- Co2AuCu3Sn6 (P312), (11-20) surface, 10.6 Å film: PBEsol density of states N(E) averaged over approximately E_F ± 0.2 eV 0.670 states/eV per atom
- UAu₂Al₂ (Cmme, no. 67): PBEsol (remark: not the ground state) density of states N(E) averaged over approximately E_F ± 0.2 eV 1.905 states/eV per atom, spin polarization near the Fermi level 69.55 %, maximum site-projected spin moment 2.189 Bohr magnetons
- (0 1 0)-oriented BaCaZn surface (C2/m, no. 12), t_film = 6.7 Å: HSE06 density of states N(E) averaged over approximately E_F ± 0.2 eV 0.899 states/eV per atom
- Sc5PdNi4 (P4/mmm), (110) surface, 6.7 Å film: r2SCAN (remark: doubtful) density of states N(E) averaged over approximately E_F ± 0.2 eV 0.700 states/eV per atom
- (0 0 1)-oriented K₂IrO₄ surface (C2/m, no. 12), t_film = 11.6 Å: r2SCAN density of states N(E) averaged over approximately E_F ± 0.2 eV 0.378 states/eV per atom, spin polarization near the Fermi level 98.17 %, maximum site-projected spin moment 0.402 Bohr magnetons
- orthorhombic PtSi (Pnma): r2SCAN+rVV10 density of states N(E) averaged over approximately E_F ± 0.2 eV 0.229 states/eV per atom
- (1 0 0)-oriented TaAuAl surface (P4/nmm, no. 129), t_film = 8.5 Å: TASK density of states N(E) averaged over approximately E_F ± 0.2 eV 0.485 states/eV per atom
- AuAg (P-3m1): r2SCAN+rVV10+SOC density of states N(E) averaged over approximately E_F ± 0.2 eV 0.280 states/eV per atom, average Fermi velocity 12.89 10⁵ m/s